| Formula | Case | Theory | Remark | Result |
|---|---|---|---|---|
| NH3* decomposition to NH2* + H* over Rh(211) in the presence of coadsorbed ethylcyclopentadienyl (EtCp) at 1.7 nm⁻² | 1.78 nm² surface supercell | rev-vdW-DF2 | not checked against measurements | energy change of the surface reaction, each species adsorbed on its own -0.42 eV |
| GaAs(110) (clean surface) | Cl atom (bonded to B; Cl-B 1.80 Å) of intact adsorbed BCl3, θ = 0.74 nm⁻² | HSE06 ΔSCF on r2SCAN+rVV10 geometries | its lab check passed, but had no case like this | Cl 2p3/2 binding energy (referenced to the vacuum level of the adsorbate-free surface, calibrated to one measured line) 204.09 eV |